First-principles data

* SrMg2Ir4Si4 (I-42m): WC average DOS within approximately ±0.4 eV of the Fermi level 0.385 states/eV per atom
* triclinic HfTi$_{3}$CN$_{2}$ (P1, triclinic), uniaxial [100] strain of -1.6%: HSE06 average DOS within approximately ±0.4 eV of the Fermi level 0.247 states/eV per atom, energy relative to the unstrained structure 3.205 meV/atom, uniaxial stress (+ tensile, − compressive) -5.640 GPa
* Pd2Pt7AuAg (Cm), +1% biaxial strain in the (010) plane, other dimensions held: WC average DOS within approximately ±0.4 eV of the Fermi level 1.346 states/eV per atom
* tetragonal Zr$_{8}$Cu$_{2}$AsP (P4/m, tetragonal), P = 20 GPa: OFR2 average DOS within approximately ±0.4 eV of the Fermi level 0.773 states/eV per atom
* cubic AgCo$_{4}$MnSe$_{8}$ (F-43m, cubic): SCAN+rVV10 average DOS within approximately ±0.4 eV of the Fermi level 0.263 states/eV per atom, spin polarization near E$_{F}$ 39.51 %, highest spin magnetic moment among all atomic sites 4.081 μB
* In7Pb5 (Pmm2): HSE06 average DOS within approximately ±0.4 eV of the Fermi level 0.414 states/eV per atom
* orthorhombic NbPdSi (Pnma, orthorhombic), +2.4% equibiaxial strain in (010): HSEsol+SOC average DOS within approximately ±0.4 eV of the Fermi level 0.428 states/eV per atom
* TaNbNi4 (P-3m1): r²SCAN+rVV10 average DOS within approximately ±0.4 eV of the Fermi level 1.237 states/eV per atom
* rhombohedral Pd$_{3}$AgSn$_{2}$Sb$_{6}$ (R-3, rhombohedral): PBEsol average DOS within approximately ±0.4 eV of the Fermi level 0.489 states/eV per atom
* orthorhombic MnFeCo$_{2}$As$_{2}$ (Pmc2$_{1}$, orthorhombic): PBEsol average DOS within approximately ±0.4 eV of the Fermi level 0.679 states/eV per atom, spin polarization near E$_{F}$ -43.54 %, highest spin magnetic moment among all atomic sites 2.912 μB
* cubic titanium ditelluride (Pa-3, cubic): rev-vdW-DF2 average DOS within approximately ±0.4 eV of the Fermi level 1.318 states/eV per atom, spin polarization near E$_{F}$ 13.84 %, arithmetic mean of the Voigt and Reuss shear moduli 25.81 GPa, modulus of elasticity (Hill average) 68.86 GPa, highest spin magnetic moment among all atomic sites 0.190 μB, energy difference ΔE with respect to the octahedral 1T phase 247.6 meV/atom
* orthorhombic MgHg$_{2}$Hf$_{3}$Ti$_{3}$Ag$_{3}$ (Cmm2, orthorhombic), uniaxial [010] strain of -0.5%: r²SCAN+SOC average DOS within approximately ±0.4 eV of the Fermi level 0.568 states/eV per atom
* hexagonal chromium titanium aluminum carbide (P6$_{3}$/mmc, hexagonal), uniaxial [0001] strain of -2%: r²SCAN average DOS within approximately ±0.4 eV of the Fermi level 0.507 states/eV per atom, spin polarization near E$_{F}$ 33.74 %, highest spin magnetic moment among all atomic sites 1.623 μB
* orthorhombic NbPd$_{6}$Cu (Amm2, orthorhombic), +1% equibiaxial strain in (010): PBEsol average DOS within approximately ±0.4 eV of the Fermi level 0.761 states/eV per atom, energy relative to the unstrained structure 3.062 meV/atom, mean biaxial stress (tension positive) 3.394 GPa
* CoPt6Ni5 (Immm): r²SCAN average DOS within approximately ±0.4 eV of the Fermi level 0.978 states/eV per atom, spin polarization near E$_{F}$ -58.85 %, highest spin magnetic moment among all atomic sites 2.201 μB
* tetragonal V$_{4}$GaB (P4/mcc, tetragonal): PBEsol average DOS within approximately ±0.4 eV of the Fermi level 0.672 states/eV per atom
* orthorhombic LaYIr$_{2}$Zn (Pmmn, orthorhombic), P = 4.5 GPa: BEEF-vdW average DOS within approximately ±0.4 eV of the Fermi level 0.578 states/eV per atom
* monoclinic Sc$_{8}$Pt$_{4}$Cu$_{2}$ZnCd (P2/m, monoclinic): rev-vdW-DF2 average DOS within approximately ±0.4 eV of the Fermi level 0.668 states/eV per atom
* orthorhombic Si$_{2}$CAs$_{4}$ (Aea2, orthorhombic): optB86b-vdW average DOS within approximately ±0.4 eV of the Fermi level 0.156 states/eV per atom
* monoclinic ZrTaNbMoS$_{8}$ (Cm, monoclinic): r²SCAN+D3(BJ) average DOS within approximately ±0.4 eV of the Fermi level 0.494 states/eV per atom
* hexagonal TiCo$_{6}$Ge$_{6}$ (P6/mmm, hexagonal): r²SCAN+rVV10 average DOS within approximately ±0.4 eV of the Fermi level 0.631 states/eV per atom
* hexagonal Hf$_{5}$Ge$_{3}$ (P6$_{3}$/mcm, hexagonal), -0.5% equibiaxial strain in (0001): r²SCAN average DOS within approximately ±0.4 eV of the Fermi level 0.458 states/eV per atom, energy relative to the unstrained structure 1.197 meV/atom, mean biaxial stress (tension positive) -1.870 GPa
* hexagonal SrCaPt$_{6}$In$_{4}$ (P6/mmm, hexagonal): HSE06 (remark: doubtful) average DOS within approximately ±0.4 eV of the Fermi level 0.198 states/eV per atom
* monoclinic BaCaMn$_{8}$As$_{4}$ (P2/m, monoclinic): HSE12 average DOS within approximately ±0.4 eV of the Fermi level 0.194 states/eV per atom, spin polarization near E$_{F}$ -29.46 %, highest spin magnetic moment among all atomic sites 4.282 μB
* tetragonal Si$_{3}$CGe$_{2}$ (P-4m2, tetragonal): LDA average DOS within approximately ±0.4 eV of the Fermi level 0.094 states/eV per atom
* Os2Rh5Cu (I4/mmm): PBEsol average DOS within approximately ±0.4 eV of the Fermi level 1.291 states/eV per atom
* hexagonal Mo$_{3}$GaC$_{2}$ (P6$_{3}$/mmc, hexagonal): LDA average DOS within approximately ±0.4 eV of the Fermi level 0.687 states/eV per atom
* tetragonal Y$_{4}$IrNi$_{3}$ (I4/mmm, tetragonal): r²SCAN+rVV10 average DOS within approximately ±0.4 eV of the Fermi level 0.600 states/eV per atom
* HfMo3Se2Te6 (P3m1): HSE06 average DOS within approximately ±0.4 eV of the Fermi level 0.130 states/eV per atom
* monoclinic Au$_{2}$CuPd$_{7}$Sn$_{2}$ (Cm, monoclinic): r²SCAN average DOS within approximately ±0.4 eV of the Fermi level 0.393 states/eV per atom
* Ta4Nb7 (P-1), -0.5% biaxial strain in the (001) plane: PBEsol average DOS within approximately ±0.4 eV of the Fermi level 1.390 states/eV per atom, energy relative to the unstrained structure 0.531 meV/atom, mean biaxial stress (tension positive) -0.891 GPa
* monoclinic Co$_{8}$Rh$_{3}$ (C2/m, monoclinic): r²SCAN average DOS within approximately ±0.4 eV of the Fermi level 0.822 states/eV per atom, spin polarization near E$_{F}$ -67.81 %, highest spin magnetic moment among all atomic sites 2.011 μB